Computed values

rhombohedral GeTe (germanium telluride) (#160), polar rhombohedral structure, in tension along [10-1-1], other stresses relaxed by RPBE => σ_true at 1% tensile strain 0.22 GPa, σ_true at 2.5% tensile strain 0.52 GPa, σ_true at 5% tensile strain 0.76 GPa, σ_true at 6.2% tensile strain 0.83 GPa, σ_true at 7.5% tensile strain 0.87 GPa, σ_true at 8.8% tensile strain 0.85 GPa
Ru (ruthenium) (#194), ordered substitutional alloy with Ni occupying 1/16 of the Ru sites, neutral Ru15Ni cell of symmetry P-6m2, in tension along [0001], other stresses relaxed by DFT (PBEsol) => σ_true at 11.2% tensile strain 39.8 GPa, σ_true at 12.5% tensile strain 39.6 GPa, σ_true at 15% tensile strain 39.0 GPa, σ_true at 17.5% tensile strain 38.3 GPa
tetragonal TiAl (titanium aluminide) (#123), L10 structure, in uniaxial strain normal to (110), lateral lattice held by RPBE => σ_true at 1.2% tensile strain 2.16 GPa, σ_true at 3% tensile strain 5.07 GPa, σ_true at 6% tensile strain 9.02 GPa, σ_true at 9% tensile strain 12.1 GPa
cubic ScN (scandium nitride) (#225), in tension along [100], other stresses relaxed by r2SCAN meta-GGA => σ_true at 1% tensile strain 3.47 GPa, σ_true at 2.5% tensile strain 7.94 GPa
W (Im-3m), ordered alloy with Li on 1 of 16 W sites, neutral W15Li cell of symmetry Pm-3m, in tension along [100], other stresses relaxed by DFT (PBEsol) => σ_true at 1% tensile strain 3.69 GPa, σ_true at 2.5% tensile strain 8.70 GPa, σ_true at 5% tensile strain 15.8 GPa, σ_true at 7.5% tensile strain 21.1 GPa, σ_true at 10% tensile strain 24.4 GPa, σ_true at 12.5% tensile strain 26.1 GPa
AlN (P63mc), ordered alloy with Bi on 1 of 8 N sites, wurtzite structure, neutral Al8N7Bi cell of symmetry P3m1, in tension along [0001], other stresses relaxed by r2SCAN meta-GGA => σ_true at 1% tensile strain 3.22 GPa, σ_true at 2.5% tensile strain 7.83 GPa, σ_true at 5% tensile strain 14.6 GPa, σ_true at 7.5% tensile strain 19.6 GPa, σ_true at 8.8% tensile strain 20.7 GPa, σ_true at 9.4% tensile strain 21.0 GPa
Co (P63/mmc), in tension along [2-1-13], other stresses relaxed by r2SCAN meta-GGA => σ_true at 1% tensile strain 2.54 GPa, σ_true at 2.5% tensile strain 6.08 GPa, σ_true at 5% tensile strain 10.3 GPa, σ_true at 6.2% tensile strain 11.7 GPa, σ_true at 7% tensile strain 12.1 GPa, σ_true at 7.5% tensile strain 11.8 GPa
cubic VC (vanadium carbide) (#225), in tension along [111], other stresses relaxed by RPBE (remark: past the first instability in r2SCAN) => σ_true at 40% tensile strain 73.7 GPa
cubic BeSe (beryllium selenide) (#216), in tension along [100], other stresses relaxed by RPBE (remark: past the first instability in r2SCAN) => σ_true at 45% tensile strain 31.8 GPa, σ_true at 47.5% tensile strain 32.0 GPa, σ_true at 50% tensile strain 32.1 GPa, σ_true at 52.5% tensile strain 31.9 GPa, σ_true at 55% tensile strain 31.6 GPa, σ_true at 57.5% tensile strain 31.1 GPa
TaAl3 (I4/mmm), D022 structure, under a constant hydrostatic pressure of 8 GPa, in tension along [001], other stresses relaxed, stress and strain counted from the hydrostatic state by DFT (PBEsol) => σ_true at 1% tensile strain 3.09 GPa, σ_true at 2.5% tensile strain 7.53 GPa, σ_true at 5% tensile strain 14.4 GPa, σ_true at 7.5% tensile strain 20.5 GPa, σ_true at 10% tensile strain 25.7 GPa, σ_true at 12.5% tensile strain 30.1 GPa
Cu (Fm-3m), ordered alloy with Al on 1 of 16 Cu sites, neutral Cu15Al cell of symmetry Im-3m, in tension along [110], other stresses relaxed by r2SCAN meta-GGA => σ_true at 8.1% tensile strain 4.81 GPa, σ_true at 8.8% tensile strain 4.66 GPa, σ_true at 10% tensile strain 3.85 GPa
cubic TaC (tantalum carbide) (#225), in tension along [111], other stresses relaxed by r2SCAN meta-GGA (remark: past the first instability in r2SCAN) => σ_true at 12.5% tensile strain 52.7 GPa, σ_true at 15% tensile strain 61.0 GPa, σ_true at 17.5% tensile strain 68.2 GPa, σ_true at 20% tensile strain 74.6 GPa, σ_true at 22.5% tensile strain 80.1 GPa, σ_true at 25% tensile strain 84.6 GPa